Calculated properties

| formula | symmetry | functional | result |
|---|---|---|---|
| intermetallic AgAu3Sn | Cm | DFT (PBEsol) | volume 18.0 Å³/atom |
| Ba2N2F | C2/c | DFT (PBEsol) | elastic Debye temperature 239.2 K |
| HgMgZn2SeTe3 | Pm | r²SCAN+D4+SOC | hole mass (harmonic mean over directions) 0.179 m_e; energy of mixing from HgZn3SeTe3 and HgMg3SeTe3 in the Amm2 structure 17.49 meV/atom |
| FrScTe2 (francium scandium telluride) | P6_3/mmc | hybrid DFT (HSE06) | theoretical band gap 1.64 eV |